DFT results

We ran B3LYP on LaZnSbO (space group P4/nmm) and found that its theoretical energy gap is 0.97 eV.